{"compound": "Li2Pd2Ge", "space_group": "R-3m", "method": "DFT (r2SCAN)", "crystal density [g/cm³]": 7.19, "decomposition energy (negative if stable) [meV atom⁻¹]": 21}
{"compound": "Ti3C2", "space_group": "P-3m1", "method": "DFT (r2SCAN)", "crystal density [g/cm³]": 4.61, "decomposition energy (negative if stable) [meV atom⁻¹]": 55, "E_coh per atom [eV/atom]": 6.70, "density of states at the Fermi energy [per eV per atom]": 0.59}
{"compound": "Li3Ni5O10", "space_group": "P-1", "method": "r2SCAN+U", "crystal density [g/cm³]": 4.73, "decomposition energy (negative if stable) [meV atom⁻¹]": 45}
{"compound": "Zr2Co2Zn", "space_group": "P4/mbm", "method": "r2SCAN+rVV10", "crystal density [g/cm³]": 7.59, "decomposition energy (negative if stable) [meV atom⁻¹]": 89, "E_coh per atom [eV/atom]": 4.95, "density of states at the Fermi energy [per eV per atom]": 0.58}
{"compound": "Nb3Rh7", "space_group": "Cmmm", "method": "DFT (r2SCAN)", "crystal density [g/cm³]": 11.25, "decomposition energy (negative if stable) [meV atom⁻¹]": -10, "E_coh per atom [eV/atom]": 6.30, "density of states at the Fermi energy [per eV per atom]": 0.54}
{"compound": "MgNbPd6", "space_group": "Fm-3m", "method": "DFT (r2SCAN)", "crystal density [g/cm³]": 10.36, "decomposition energy (negative if stable) [meV atom⁻¹]": 29, "E_coh per atom [eV/atom]": 4.59, "density of states at the Fermi energy [per eV per atom]": 0.23}
{"compound": "YPdTl", "space_group": "P-62m", "method": "DFT (r2SCAN)", "crystal density [g/cm³]": 9.98, "decomposition energy (negative if stable) [meV atom⁻¹]": -30, "E_coh per atom [eV/atom]": 4.16, "density of states at the Fermi energy [per eV per atom]": 0.74}
{"compound": "SnWO4", "space_group": "Pna21", "method": "DFT (r2SCAN)", "crystal density [g/cm³]": 7.36, "decomposition energy (negative if stable) [meV atom⁻¹]": 2, "E_coh per atom [eV/atom]": 5.79}
{"compound": "CaPt3", "space_group": "Pm-3m", "method": "DFT (r2SCAN)", "crystal density [g/cm³]": 15.44, "decomposition energy (negative if stable) [meV atom⁻¹]": 188, "E_coh per atom [eV/atom]": 5.40, "density of states at the Fermi energy [per eV per atom]": 1.00}
{"compound": "Cd5Se4S", "space_group": "P3m1", "method": "DFT (r2SCAN)", "crystal density [g/cm³]": 5.38, "decomposition energy (negative if stable) [meV atom⁻¹]": 5, "E_coh per atom [eV/atom]": 2.61}
{"compound": "ZnIn2SnAs4", "space_group": "I-42m", "method": "r2SCAN+rVV10", "crystal density [g/cm³]": 5.58, "decomposition energy (negative if stable) [meV atom⁻¹]": 6, "E_coh per atom [eV/atom]": 3.13}
{"compound": "Pd5ZnP", "space_group": "P4/mmm", "method": "DFT (r2SCAN)", "crystal density [g/cm³]": 10.12, "decomposition energy (negative if stable) [meV atom⁻¹]": -14, "E_coh per atom [eV/atom]": 4.12, "density of states at the Fermi energy [per eV per atom]": 0.30}
{"compound": "Sr2Rh7P6", "space_group": "P-421m", "method": "DFT (r2SCAN)", "crystal density [g/cm³]": 7.08, "decomposition energy (negative if stable) [meV atom⁻¹]": 7, "E_coh per atom [eV/atom]": 5.13, "density of states at the Fermi energy [per eV per atom]": 0.47}
{"compound": "β-Sn", "space_group": "I41/amd", "method": "DFT (r2SCAN)", "crystal density [g/cm³]": 7.15, "decomposition energy (negative if stable) [meV atom⁻¹]": 126, "E_coh per atom [eV/atom]": 3.13, "density of states at the Fermi energy [per eV per atom]": 0.44, "measured": "density 7.3 g/cm³ (white tin, 293 K), cohesive energy 300.7 kJ/mol (298 K, enthalpy of atomisation at 298.15 K)"}
{"compound": "MgV8O20", "space_group": "P-1", "method": "r2SCAN+rVV10", "crystal density [g/cm³]": 3.48, "decomposition energy (negative if stable) [meV atom⁻¹]": 27, "E_coh per atom [eV/atom]": 5.97}
{"compound": "V3WAl2C2", "space_group": "P3m1", "method": "r2SCAN+rVV10", "crystal density [g/cm³]": 7.11, "decomposition energy (negative if stable) [meV atom⁻¹]": 47, "E_coh per atom [eV/atom]": 6.22, "density of states at the Fermi energy [per eV per atom]": 0.53}
{"compound": "HfSe3", "space_group": "P21/m", "method": "DFT (r2SCAN)", "crystal density [g/cm³]": 7.04, "decomposition energy (negative if stable) [meV atom⁻¹]": 1, "E_coh per atom [eV/atom]": 4.67}
{"compound": "Ca2PbGe2", "space_group": "P4/mbm", "method": "DFT (r2SCAN)", "crystal density [g/cm³]": 5.63, "decomposition energy (negative if stable) [meV atom⁻¹]": 21, "E_coh per atom [eV/atom]": 3.55, "density of states at the Fermi energy [per eV per atom]": 0.45}
{"compound": "Sc3Au4Al7", "space_group": "C2/m", "method": "DFT (r2SCAN)", "crystal density [g/cm³]": 7.43, "decomposition energy (negative if stable) [meV atom⁻¹]": 7, "E_coh per atom [eV/atom]": 4.30, "density of states at the Fermi energy [per eV per atom]": 0.32}
{"compound": "HfTaAlC", "space_group": "P63mc", "method": "DFT (r2SCAN)", "crystal density [g/cm³]": 10.84, "decomposition energy (negative if stable) [meV atom⁻¹]": 27, "E_coh per atom [eV/atom]": 7.08, "density of states at the Fermi energy [per eV per atom]": 0.29}
{"compound": "Sb5S8", "space_group": "F-43m", "method": "r2SCAN+rVV10", "crystal density [g/cm³]": 3.98, "decomposition energy (negative if stable) [meV atom⁻¹]": 125, "E_coh per atom [eV/atom]": 3.15, "density of states at the Fermi energy [per eV per atom]": 0.40}
{"compound": "Cu2CdSiTe2Se2", "space_group": "Fmm2", "method": "DFT (r2SCAN)", "crystal density [g/cm³]": 5.62, "decomposition energy (negative if stable) [meV atom⁻¹]": 35, "E_coh per atom [eV/atom]": 3.22}
{"compound": "La2Zn5Sn", "space_group": "Cmcm", "method": "DFT (r2SCAN)", "crystal density [g/cm³]": 6.96, "decomposition energy (negative if stable) [meV atom⁻¹]": 1, "E_coh per atom [eV/atom]": 2.83, "density of states at the Fermi energy [per eV per atom]": 0.47}
{"compound": "TaMn3Pd12", "space_group": "I4/mmm", "method": "DFT (r2SCAN)", "crystal density [g/cm³]": 11.22, "decomposition energy (negative if stable) [meV atom⁻¹]": 44, "E_coh per atom [eV/atom]": 4.56, "density of states at the Fermi energy [per eV per atom]": 0.57}
{"compound": "SbTe3", "space_group": "P4/mmm", "method": "r2SCAN+rVV10", "crystal density [g/cm³]": 6.69, "decomposition energy (negative if stable) [meV atom⁻¹]": 124, "E_coh per atom [eV/atom]": 2.53, "density of states at the Fermi energy [per eV per atom]": 0.57}
{"compound": "Nd3GaO6", "space_group": "Cmc21", "method": "hybrid DFT (HSE06)", "crystal density [g/cm³]": 6.67, "decomposition energy (negative if stable) [meV atom⁻¹]": -10}
{"compound": "MnPt5", "space_group": "P4/mmm", "method": "DFT (r2SCAN)", "crystal density [g/cm³]": 18.91, "decomposition energy (negative if stable) [meV atom⁻¹]": 10, "E_coh per atom [eV/atom]": 5.62, "density of states at the Fermi energy [per eV per atom]": 0.78}
{"compound": "Ga2TeS2", "space_group": "I41md", "method": "rev-vdW-DF2", "crystal density [g/cm³]": 4.27, "decomposition energy (negative if stable) [meV atom⁻¹]": -13}
{"compound": "Ni5SnAs2", "space_group": "Cmcm", "method": "DFT (r2SCAN)", "crystal density [g/cm³]": 8.97, "decomposition energy (negative if stable) [meV atom⁻¹]": 102, "E_coh per atom [eV/atom]": 4.19, "density of states at the Fermi energy [per eV per atom]": 0.62}
{"compound": "LiSr3Tl", "space_group": "Cmcm", "method": "DFT-PBEsol", "crystal density [g/cm³]": 4.28, "decomposition energy (negative if stable) [meV atom⁻¹]": 15, "density of states at the Fermi energy [per eV per atom]": 0.83}
{"compound": "In2Ga4O9", "space_group": "C2/m", "method": "DFT (r2SCAN)", "crystal density [g/cm³]": 6.17, "decomposition energy (negative if stable) [meV atom⁻¹]": 9, "E_coh per atom [eV/atom]": 4.78}
{"compound": "Zr3Hg", "space_group": "Pm-3n", "method": "DFT (r2SCAN)", "crystal density [g/cm³]": 9.04, "decomposition energy (negative if stable) [meV atom⁻¹]": -70, "E_coh per atom [eV/atom]": 4.60, "density of states at the Fermi energy [per eV per atom]": 0.73}